Computed values

1. Y2Ru2In3 in C2/m: r²SCAN CIELAB lightness L* 75, a* 1, CIELAB b* -4, C* 4
2. RuIn2 in P4/mmm: r²SCAN CIELAB lightness L* 62, a* 4, CIELAB b* 3, C* 5
3. Hf5B6 in Cmmm: r²SCAN CIELAB lightness L* 71, a* 0.00, CIELAB b* 4, C* 4
4. Mg2PtAu in P4/mmm: r²SCAN CIELAB lightness L* 89, a* 0.00, CIELAB b* 1, C* 1
5. Sc4Co3In in P4/mmm: r²SCAN CIELAB lightness L* 73, a* -1, CIELAB b* -4, C* 4
6. NaMo3Se3 in P63/m: r²SCAN CIELAB lightness L* 70, a* -3, CIELAB b* -2, C* 3
7. La2Ni4In3 in Cmce: r²SCAN CIELAB lightness L* 76, a* 0.00, CIELAB b* 0.00, C* 1
8. In7Sb in Fm-3m: r²SCAN CIELAB lightness L* 94, a* -1, CIELAB b* 1, C* 1
9. HoMnGe in Pnma: r²SCAN CIELAB lightness L* 72, a* -2, CIELAB b* -3, C* 3
10. NiIr2Ge4 in C2/m: r²SCAN CIELAB lightness L* 76, a* 0.00, CIELAB b* 4, C* 4
11. RhIr4 in R-3m: r²SCAN CIELAB lightness L* 90, a* 0.00, CIELAB b* -1, C* 1
12. LiGaGe in P63mc: r²SCAN CIELAB lightness L* 79, a* -3, CIELAB b* -6, C* 7